Crystal  Space group  Theory  Bulk modulus [GPa]
monoclinic Cd4 P3 Sb1  Pc, no. 7  r2SCAN+rVV10  64
rhombohedral Bi1 In1 Se4 Tl2  R-3m, no. 166  r2SCAN  43